First-principles data

Crystal	Symmetry	System	Functional	Remark	Oxygen-17 hyperfine interaction tensor eigenvalue closest to zero [MHz]	Oxygen-17 hyperfine interaction tensor eigenvalue with the middle absolute value [MHz]	¹⁷O principal hyperfine coupling constant (largest in magnitude) [MHz]	A_iso^core(¹⁷O) [MHz]
monoclinic hafnia	P21/c	Mn at the Hf position, charge +1, spin 2, about C1 symmetry, nucleus: O with 1 Mn at 1.86 Å and 2 Hf at 2.08 Å, 1.86 Å from the atom with the most spin	HSE06	the ground state is unsure	-1.85	-4.78	8.96	-1.60
alpha-quartz silica	P3221	Zn at the Si position, charge -1, spin 1/2, about C2 symmetry, nucleus: O with 2 Si at 1.61 to 1.62 Å, 2.69 Å from the atom with the most spin, mean of 2 alike	HSE06	-	0.81	0.86	-3.05	0.94
alpha-aluminum oxide	R-3c	defect pair of Mg at the Al position and the H interstitial, charge +1, spin 1/2, about C1 symmetry, nucleus: O with 4 Al at 1.87 to 2.03 Å, 2.46 Å from the atom with the most spin	HSE06	this charge is never the stable one	2.80	2.91	-64.5	18.6